Computed values

- interstitial H near the interface of amorphous HfO2 on amorphous InGaZn4O7, 3.4 Å into the amorphous InGaZn4O7 from interface 1, bonded to 1 O at charge +1, bonded to 2 Zn at charge -1: DFT-r2SCAN (remark: one site in one model; one charge is only metastable; the same calculation in HSE06 missed its lab check) ε(+1/-1) − E_VBM, a-InGaZn₄O₇ 2.44 eV
- O-deficient site (V_O) with added N close to the a-Al₂O₃/a-InGaZn₄O₇ interface, a-Al₂O₃ side of interface 1, d = 0.1 Å: TASK (remark: one site in one model; one charge is only metastable; the glass itself may hold the carrier; includes a wider rearrangement of the stack; the same calculation in HSE06 missed its lab check) ε(+3/+2) − E_VBM, a-InGaZn₄O₇ -0.18 eV